Calculated properties

At the rev-vdW-DF2 level, Sr(Ba) in Ba2Pt8As (Cm) (sublattice concentration 1/6) shows a near-Fermi-level density of states (DOS, window half-width ≈ 0.4 eV) of 0.531 states/eV per atom.
According to r2SCAN, Ni(Ru) in Ru2B3 (P63/mmc) (sublattice concentration 1/16) has a near-Fermi-level density of states (DOS, window half-width ≈ 0.4 eV) of 0.219 states/eV per atom.
According to r2SCAN, double perovskite La2NiRuO6 has a max. atomic spin moment ms of 1.659 μB.
At the PBEsol level, Ti(Pt) (q = 0) (next to 6 Ni, 2 Pt and 4 Ti) in Ti2Pt3Ni3 (Pmmm) (32-atom cell, μi = μi(pure element)) shows a ΔEf of 1.38 eV.
According to PBEsol, Al(B) in bandylite (H4CuBO4Cl) (sublattice concentration 1/4) has a substitution energy of -0.78 eV.
At the PET-OMAD-S (machine-learned potential) level, SrPdP (I41md) shows a formation energy from the elements of -1.02 eV atom⁻¹.
According to HSE06, Ti3In2Se6 (C2/m) has a calculated bandgap energy of 0.00 eV.
According to r2SCAN, CdTa2O6 (C2/m) has an avg. distance from Ta to its 6 NNs of 2.019 Å.
According to PBEsol+D3(BJ), the (10-11) surface of Sr3Bi2 (R-3c) (10.4 Å film) has an IP of 3.43 eV.
According to r2SCAN+D3(BJ), Nb substituting for V in V2W3N5 (P-6m2) (1 in 8) (remark: doubtful: the cells may differ in a second way, such as a distortion that only some of them made, so their differences needn't come from the stated change) has a substitution energy of 0.21 eV.
At the HSEsol level, the YAgSi(100) surface (Pnma) (thickness t = 14.1 Å) shows a calculated bandgap energy of 0.00 eV.
At the TM level, O(i) (q = 0) in UPS (P4/nmm) (24-site supercell) shows a near-Fermi-level density of states (DOS, window half-width ≈ 0.4 eV) of 1.129 states/eV per atom, a spin polarisation near the Fermi level of 67.64 %, a net spin magnetisation per cell of 17.56 μB and a max. atomic spin moment ms of 2.223 μB.